Computed values

formula	symmetry	system	functional	remark	result	experiment
non-polar orthorhombic (Pbcn) HfO2 with Nb on 6.25% of the cation sites and N on 3.12% of the anion sites	-	stress-free, one quasi-random Hf30Nb2O62N2 cell	DFT (LDA)	not checked against measurements	energy relative to the polar orthorhombic Pca2_1 phase 113.9 meV per formula unit	-
B1 magnesium monoxide	-	substitutional sodium on the magnesium site (Na(Mg)), defect charge of -1	DFT-r2SCAN	-	Na off-centering distance d_off 0.00 Å	-
non-crystalline In-Zn oxide of metal composition In:Zn = 5:1	-	O atom (neighbours Zn at 2.02 Å (which has 5 O), In at 2.13 Å (5 O), In at 2.17 Å (6 O), In at 2.18 Å (6 O); 2.68 Å from the defect) at interstitial H (charge 0; as H on metal; nearest metals In at 2.0 Å, In at 2.1 Å, Zn at 3.1 Å, In at 3.2 Å and In at 3.5 Å)	DFT-r2SCAN	a learned potential made the glass; the structure isn't a minimum in HSE06; this form is never the stable one in HSE06	contact hyperfine parameter for O-17 -10.5 MHz; smallest-magnitude ¹⁷O A-tensor principal component -0.2 MHz; intermediate-magnitude ¹⁷O A-tensor principal component -0.3 MHz; principal ¹⁷O hyperfine coupling constant of largest magnitude -30.9 MHz	-
c-elemental silicon	-	substitutional gallium impurity (Ga(Si)), defect charge of -1	DFT-HSE06	-	isotropic on-site force constant of Ga 11.4 eV/Å²	-
interstitial molecular O2 in amorphous indium zinc oxide (In:Zn = 1:2)	-	at a site beside a void where it rests at charge 0 as a triplet O2 molecule, with O bonded to Zn at 2.17 Å, Zn at 2.43 Å, and O bonded to no metal	DFT-r2SCAN	a learned potential made the glass; not checked against measurements, and a related check on crystals missed; one site in one model; in a larger cell the conduction band may take its electrons	(0/2-) transition level below the conduction band 0.25 eV; (1-/2-) double acceptor level below the conduction band -0.12 eV	-
NHNH adsorbed on Hf/N-terminated HfN(100)	-	-	RPBE//rev-vdW-DF2	the same calculation in rev-vdW-DF2 missed its lab check; the program warned about an electronic state	E_ads (negative if bound) -2.42 eV; formation energy (reference species: NH3(g), H2(g)) 0.84 eV	-
AlN(0001), with NH2 on three in four of the top Al atoms and NH3 on the rest	-	reaction NH2* + aniline → NHPh* + NH3, 1.00 nm² cell	rev-vdW-DF2//r2SCAN+rVV10	not checked against measurements; other bonds change too; the polar slab has an unscreened field	reaction energy from the separated reactants to the separated products 0.40 eV; by-product desorption energy 0.30 eV	-
the reaction CHCHCHC* + O* → CCHCHC* + OH* on Ir(111)	-	-	rev-vdW-DF2	-	TS C···H distance (bond cleavage) 1.38 Å; d_TS(H-O), forming bond 1.29 Å; transition-state imaginary-mode wavenumber with immobile slab atoms, sign dropped 1613 cm^-1; Q_ads^TS (Bader, net) -1.23 e; ZPE difference between transition state and initial state -0.16 eV	-
alpha-quartz silicon(IV) oxide	-	substitutional lead on the silicon site (Pb(Si)), charge +1, spin 1/2, about C1 symmetry, nucleus: Pb with 4 O at 1.97 to 2.21 Å, part of the defect, 2.21 Å from the atom with the most spin	PBEsol on HSE06 geometries	HSE06, which gave the structure, may spread the hole too far; the isotropic part lacks core polarization	isotropic ²⁰⁷Pb hyperfine coupling a -189 MHz; axial ²⁰⁷Pb hyperfine coupling b (A∥ = a + 2b) -9.91 MHz	-
Co3O4	Fd-3m	-	r2SCAN+rVV10//rev-vdW-DF2	not checked against measurements; open d shells are described poorly without a U	enthalpy of formation -1.4 eV atom⁻¹	formation enthalpy -216.3 kcal/mol (spinel, 298 K)
non-crystalline Ga-Zn oxide of metal composition Ga:Zn = 5:1	-	Ga atom (neighbours O at 1.77, 1.89 and 1.90 Å; nearest metal Ga at 2.51 Å; 2.41 Å from the defect) at an O vacancy holding one H (charge 0; as H on metal; the missing O was bonded to 3 Ga; nearest metals Ga at 1.7 Å, Ga at 1.8 Å, Ga at 2.4 Å, Ga at 3.4 Å and Ga at 3.7 Å)	HSE06 on r2SCAN geometries	a learned potential made the glass; this form is never the stable one in HSE06	s-orbital spin population in the atom's PAW sphere 0.034 electrons; p-orbital spin population in the atom's PAW sphere 0.085 electrons; net spin of d character in the atom's projector augmented-wave sphere 0.028 electrons	-
the aqueous cleavage of the Si-N bond of Si(NH2)3-N(SiH3)2 (a cluster model of silicon nitride) by F⁻ with NH4⁺	-	3 further explicit waters, etchant at 1 mol/L, its parts already together, associative path	ωB97M-V/SMD//B3LYP-D4	this method missed its lab check	relative electronic energy of intermediate 3 (adduct, separated reactants as zero) -100.4 kJ mol⁻¹; electronic energy of the fourth transition structure (breaking of the Si–N bond) measured from the reactants at infinite separation -21.5 kJ mol⁻¹; electronic energy ΔE of the product complex referenced to the free reactants -102.3 kJ mol⁻¹	-
alpha-aluminum(III) oxide	R-3c	aluminum vacancy (V(Al)), charge 0, spin 3/2, about C3 symmetry, nucleus: Al with 6 O at 1.84 to 1.99 Å, 1.87 Å from the atom with the most spin, mean of 3 alike	DFT-HSE06	the ground state is unsure; the isotropic part lacks core polarization	aluminum-27 A-tensor principal value closest to zero -5.77 MHz; intermediate-magnitude principal value of the ²⁷Al hyperfine tensor -6.86 MHz; largest-magnitude principal component of A(²⁷Al) -7.26 MHz	-
acid-hydrolytic rupture of the Si–N linkage of Si(OH)3-NHSiH3 (a molecular model of silicon nitride) by H3O⁺ in aqueous media	-	microsolvated by 3 extra waters, 1 mol/L etchant, associative route, not the most favorable path found	DLPNO-CCSD(T)/CBS//B3LYP-D4 plus ωB97M-V/SMD solvation	this method missed its lab check; ωB97M-V's Si-N barriers are far below those from measured etch rates	activation free energy at 25 °C (largest rise from the reactants or any earlier minimum) 50.7 kJ mol⁻¹	-
MnP-type nickel monosilicide	-	interstitial hydrogen atom (H(i)), lowest-energy structure on the migration pathway	DFT-r2SCAN	not checked against measurements	V_rel 3.1 Å³	-
bixbyite diindium trioxide	-	substitutional sodium on the indium site (Na(In)), charge -1, spin 1/2, on the In site with 6 O at a mean 2.18 Å, about C1 symmetry, nucleus: In with 6 O at 2.12 to 2.22 Å, 2.16 Å from the atom with the most spin	DFT-HSE06	this charge is never the stable one	¹¹⁵In nuclear quadrupole coupling constant -96.1 MHz; EFG asymmetry (V_xx − V_yy)/V_zz 0.73; atomic spin population (Voronoi partitioning) -0.008 electrons; s-orbital spin population in the atom's PAW sphere -0.004 electrons; p-orbital spin population in the atom's PAW sphere -0.007 electrons; d contribution to the site's PAW-sphere spin magnetisation -0.001 electrons	-